Calculated properties

r²SCAN run on In2RhSn [Cmcm, #63] finished: energy of formation = -0.3 eV per atom
r²SCAN run on FeNiTa4 [I422, #97] finished: interband ε2 (3 eV) = 20, interband ε2 (5 eV) = 12
r2SCAN+U+rVV10 run on F3H9N3V [P2_1/c, #14] finished: calculated least direct gap = 1.87 eV
r²SCAN run on Mg5Sn2 [Ibam, #72] finished: width of hyperbolic range = 0.00 eV, mean interband ε2 from 800 to 2500 nm = 34
r²SCAN run on CaLaPdSi2 [C2/m] finished: volume = 23 Å³ per atom
r²SCAN run on AsO5V [Cc, #9] finished: electron mass (along b) = 2.2 m_e, electron mass (along a) = 4.1 m_e, electron mass (normal to the ab plane) = 6.0 m_e
r²SCAN run on In2LaY2 [P4/mbm, #127] finished: mean Bader charge (La) = 0.67 e, mean Bader charge (Y) = 1.34 e, mean Bader charge (In) = -1.68 e
r²SCAN run on Na2P2Rh [P4/mbm, #127] finished: interband ε2 (0.5 eV) = 4.3, interband ε2 (0.75 eV) = 6.0, interband ε2 (1 eV) = 0.32, interband ε2 (1.25 eV) = 2.4, interband ε2 (1.5 eV) = 6.0, interband ε2 (2 eV) = 4.7
r²SCAN run on Al3La4Zn [R-3m, #166] finished: volume = 28 Å³ per atom
r²SCAN run on AuGdIn [P-62m, #189] finished: electrons per atom (filled shells, In 5s) = 1.2, band centre from the Fermi level (filled shells, In 5s) = -5.95 eV, electrons per atom (filled shells, In 5p) = 2.4, band centre from the Fermi level (filled shells, In 5p) = -2.73 eV
r²SCAN run on Ga2Ni5Zn [I4/mmm, #139] finished: energy of formation = -0.3 eV per atom
r2SCAN+rVV10 run on Cs2Pb2BrCl5 [Amm2] finished: volume = 36 Å³ per atom